formula & system & functional & remark & result \\
\hline
α-cristobalite SiO2(101) with 4.9 single silanols per nm² & reaction Ta-O-H* + HfCl4 → Ta-O-HfCl3* + HCl (next cycle's ligand exchange; following O-H* + TaCl5 → O-TaCl4* + HCl and then O-TaCl4* + H2O → O-TaCl3(OH)* + HCl and then O-TaCl3(OH)* + H2O → O-TaCl2(OH)2* + HCl and then O-TaCl2(OH)2* + H2O → O-TaCl(OH)3* + HCl and then O-TaCl(OH)3* + H2O → O-Ta(OH)4* + HCl; the grafted Ta is bonded to one O and one OH of the surface), 1.63 nm² cell & r2SCAN+rVV10 & - & ΔZPE‡ (transition state minus adsorbed state) -0.12 eV; ZPE correction to the transition state energy, referenced to the separated reactants -0.09 eV; change in the pre-reaction adsorption energy on including ZPE 0.03 eV; ZPE contribution to the overall reaction energy, with reactants and products both at infinite separation -0.09 eV \\
Si(100)(2×1) with two Cl atoms per dimer (one on each Si) & etch step (*Si)2(*SiCl)SiCl + HCl(g) → (*Si)2SiCl2 + *SiHCl (HCl breaking the Si-Si dimer bond; doped with P; P in place of a subsurface Si, two bonds from the site), 1.18 nm² surface cell & r2SCAN+rVV10 & a state is metallic, and so sensitive to the k-mesh & ΔZPE‡ (relative to the adsorbed state) -0.05 eV; zero-point energy correction to the TS energy with respect to the isolated reactants -0.04 eV; ZPE(adsorbed reactant state) − ZPE(separated reactants) 0.01 eV \\
H-passivated Si(001)-(2×1) & reaction H* + H* → H2(g) (recombinative desorption) at facing atoms of two dimer rows (Ge-H and Ge-H), 2.36 nm² surface cell & r2SCAN+rVV10 & - & change in activation barrier due to zero-point energy -0.15 eV; zero-point energy correction to the reaction energy to the separated products -0.14 eV \\